Simulation summary

With B3LYP-D4/C-PCM with no outer waters, we obtain for the [Ga(C2H8N2)3]3+ cation in aqueous media (octahedral, singlet, ligand bound by 6 amine N; ligand, in any protonation state: ethylenediamine) a N–H bond length for the most positively charged H of 1.024 angstrom, a zero-point vibrational energy (ZPVE) of 919.0 kJ/mol and a coordination number of Ga of 6.